According to HSE06 on r2SCAN geometries, an O atom (bonded to 1 In and 2 Ga; 2.83 Å from the defect) at interstitial H (charge -1; as H on metal; nearest metals Zn at 1.5 Å, Ga at 2.5 Å, Ga at 2.7 Å, In at 2.9 Å and Ga at 3.0 Å) in a-InGaZnO$_{4}$ (cooling rate 3 K/ps) (remark: such values missed their lab check; a learned potential made the glass; usually not the lowest form at this charge; includes a lasting rearrangement of the glass) has an oxygen-17 quadrupolar coupling C_Q of 6.37 MHz. At the r2SCAN level, an O atom (bonded to 2 In and 1 Ga at 1.84 to 2.14 Å) in amorphous 5:1:3 indium-gallium-zinc oxide (non-defective cell, melt-quench realization 4) (remark: such values missed their lab check; a learned potential made the glass) shows an oxygen-17 quadrupolar coupling C_Q of 5.71 MHz and an electric-field-gradient (EFG) asymmetry η of 0.32. According to LAK on r2SCAN geometries, an O atom (bonded to 1 In, 1 Ga and 1 Zn; 3.04 Å from the defect) at an O vacancy (charge +2; the missing O was bonded to 2 In and 1 Ga; nearest metals In at 2.3 Å, In at 2.4 Å, Ga at 2.6 Å, Zn at 3.4 Å and Ga at 3.5 Å) in amorphous In-Ga-Zn oxide (In:Ga:Zn = 3:1:2) (remark: such values missed their lab check; a learned potential made the glass) has an oxygen-17 quadrupolar coupling C_Q of 4.70 MHz. According to HSE06 on r2SCAN geometries, an O atom (bonded to 1 In and 3 Zn; 3.82 Å from the defect) at interstitial H (charge +1; as a hydroxyl; nearest metals Zn at 2.3 Å, Zn at 2.5 Å, Zn at 2.5 Å, In at 2.6 Å and Ga at 2.7 Å) in amorphous 1:1:4 indium-gallium-zinc oxide (remark: such values missed their lab check; a learned potential made the glass) has an oxygen-17 quadrupolar coupling C_Q of 2.73 MHz. At the LAK on r2SCAN geometries level, an O atom (bonded to 2 Ga and 1 Zn; 2.56 Å from the defect) at an O vacancy holding two H (charge +2; as one H on metal and a hydroxyl; the missing O was bonded to 2 In, 1 Ga and 1 Zn; nearest metals Ga at 1.7 Å, In at 2.2 Å, Zn at 2.6 Å, In at 2.7 Å and Ga at 3.7 Å) in amorphous 1:3:2 indium-gallium-zinc oxide (remark: such values missed their lab check; a learned potential made the glass) shows an oxygen-17 quadrupolar coupling C_Q of 4.15 MHz. At the LAK on r2SCAN geometries level, an O atom (bonded to 1 In, 1 Ga and 1 Zn at 1.81 to 2.20 Å) in amorphous In-Ga-Zn oxide (In:Ga:Zn = 3:1:1) (defect-free, quenched sample 2) (remark: such values missed their lab check; a learned potential made the glass) shows an oxygen-17 quadrupolar coupling C_Q of -3.32 MHz. At the LAK on r2SCAN geometries level, an O atom (bonded to 4 In; 3.19 Å from the defect) at an O vacancy (charge 0; the missing O was bonded to 3 In and 1 Zn; nearest metals In at 1.2 Å, Zn at 2.1 Å, In at 2.3 Å, In at 3.1 Å and In at 3.2 Å) in a-In-Zn-O (cation ratio In:Zn = 1:2) (remark: such values missed their lab check; a learned potential made the glass; the structure isn't a minimum in HSE06) shows an oxygen-17 quadrupolar coupling C_Q of 4.31 MHz. According to HSE06 on r2SCAN geometries, an O atom (bonded to 1 Ga and 3 Zn; 3.48 Å from the defect) at an O vacancy (charge 0; the missing O was bonded to 1 In, 1 Ga and 1 Zn; nearest metals Ga at 1.7 Å, In at 1.8 Å, Zn at 2.5 Å, Zn at 3.3 Å and Zn at 3.5 Å) in amorphous 1:3:6 indium-gallium-zinc oxide (remark: such values missed their lab check; a learned potential made the glass) has an oxygen-17 quadrupolar coupling C_Q of -2.74 MHz. At the r2SCAN level, an O atom (bonded to 3 Ga; 2.69 Å from the defect) at interstitial H (charge -1; as a hydroxyl; nearest metals Ga at 2.4 Å, Ga at 2.7 Å, Ga at 2.8 Å, Ga at 2.9 Å and Ga at 3.1 Å) in Ga$_{2}$O$_{3}$ in the amorphous state (remark: such values missed their lab check; a learned potential made the glass; metals trap two of the electrons, and in HSE06 such forms are almost never as stable as charge +1) shows an oxygen-17 quadrupolar coupling C_Q of 5.01 MHz and an electric-field-gradient (EFG) asymmetry η of 0.44. According to r2SCAN, an O atom (bonded to 3 In and 1 Ga; 3.43 Å from the defect) at interstitial H (charge -1; as H on metal; nearest metals Ga at 1.7 Å, In at 1.7 Å, Ga at 2.6 Å, In at 2.9 Å and In at 3.4 Å) in amorphous In-Ga oxide (In:Ga = 3:1) (remark: such values missed their lab check; a learned potential made the glass; usually not the lowest form at this charge; includes a lasting rearrangement of the glass) has an oxygen-17 quadrupolar coupling C_Q of 2.38 MHz and an electric-field-gradient (EFG) asymmetry η of 0.08.